- β-Si3N4(0001) with 6.0 Si-H and 6.0 NH per nm², Br atom (no bond to the surface; accepting 3 H bonds from N) of reacted HBr (split into Br (with no bond to the surface) and H (on N)), coverage 0.67 per nm²: r2SCAN ΔSCF on r2SCAN+rVV10 geometries (remark: not checked against measurements; other products may be lower) core-level Br 3d5/2 binding-energy shift (relative to Br bonded to H in gaseous HBr) -5.90 eV, initial-state part of the Br 3d5/2 shift (relative to Br bonded to H in gaseous HBr) -3.64 eV, final-state (screening) part of the Br 3d5/2 shift (relative to Br bonded to H in gaseous HBr) -2.26 eV
- clean Rh(111) surface, Br atom (bonded to Ti, and to Rh of the surface) of intact adsorbed TiBr4, coverage 1.01 per nm²: PBEsol ΔSCF on r2SCAN+rVV10 geometries (remark: not checked against measurements; partly dissociated, with a bond stretched by over 18%) core-level Br 3d5/2 binding-energy shift (relative to Br bonded to Ti in gaseous TiBr4, after adding the adsorbate-free surface's work function) -1.92 eV
- clean Pt(111) surface, Br atom (bonded to 3 Pt of the surface) of reacted HBr (split into Br (on Pt) and H (on Pt)), coverage 0.94 per nm²: PBEsol ΔSCF on r2SCAN+rVV10 geometries (remark: not checked against measurements; other products may be lower) core-level Br 3d5/2 binding-energy shift (relative to Br bonded to H in gaseous HBr, after adding the adsorbate-free surface's work function) -2.46 eV
- SiO2(101) (α-cristobalite, 4.9 OCH3 nm⁻²), Br atom (bonded to C of the surface; accepting an H bond from O) of reacted HBr (split into CH3Br (with CH3 from the slab, with no bond to the surface) and H (on O)), coverage 0.61 per nm²: PBEsol ΔSCF on r2SCAN+rVV10 geometries (remark: not checked against measurements; other products may be lower) core-level Br 3d5/2 binding-energy shift (relative to Br bonded to H in gaseous HBr) -1.91 eV
- hydroxylated (-111) face of monoclinic-phase ZrO2 bearing 4.5 bridging OH groups per square nanometer, Br atom (bonded to H, and to Zr of the surface) of intact adsorbed HBr, coverage 0.75 per nm²: r2SCAN ΔSCF on r2SCAN+rVV10 geometries (remark: not checked against measurements; at best metastable, as a reacted form is lower) core-level Br 3d5/2 binding-energy shift (relative to Br bonded to H in gaseous HBr) -0.97 eV, initial-state part of the Br 3d5/2 shift (relative to Br bonded to H in gaseous HBr) 0.62 eV, final-state (screening) part of the Br 3d5/2 shift (relative to Br bonded to H in gaseous HBr) -1.59 eV